Calculated properties

Q: What does DFT-r2SCAN give for rhombohedral ZnMn2TiO6 in R3 (-1.5% isotropic strain within the (0001) plane) (remark: doubtful)?
A: The mean electron mass is 2.05 electron masses.

Q: What does TASK give for tetragonal CSe2 in P42/mnm (remark: doubtful)?
A: The mean electron mass is 1.59 electron masses.

Q: What does DFT-HSE06 give for hexagonal MnCN2 in P63/mmc (remark: not the ground state)?
A: The mean electron mass is 0.75 electron masses.

Task: estimate the DFT (LDA) result for C5H10N2Te2 in C2/c (at 6 GPa).
Answer: mean electron mass 0.96 electron masses